First-principles data

Task: estimate the HSE06 result for AgMnAs₂O₇ (C2, No. 5).
Answer: magnetization M 0.00 Bohr magnetons per atom

Task: estimate the r²SCAN result for intermetallic CoGa₂ (P4/mmm, No. 123) (remark: the magnetic order is undecided).
Answer: magnetization M 0.02 Bohr magnetons per atom

Q: What does PBEsol give for intermetallic Ca₄AuGa₃ (Pmm2, No. 25)?
A: The volume per atom is 25.0 Å³/atom.

Q: What does r²SCAN give for intermetallic MnRu₃(101̄3) (P6₃/mmc, No. 194)?
A: The E_surf is 2.73 J m-2.

Task: estimate the HSE06 result for lithium technetium oxide (LiTcO₄) (I4̄, No. 82).
Answer: computed band-gap energy 5.21 eV

Task: estimate the diffusion Monte Carlo on cohesion (with LDA's fixed nodes, against r2SCAN) result for strontium aluminum nitride (Sr₃Al₃N₅) (P1̄, No. 2).
Answer: DMC correction to the cohesive energy -0.06 eV/atom

Task: estimate the r2SCAN+U result for SrCaCu(PO4)2 (P-1).
Answer: computed band-gap energy 2.54 eV

Task: estimate the r²SCAN result for the (11-20) surface of Rh2Ge3 (R-3c).
Answer: work function φ 4.49 eV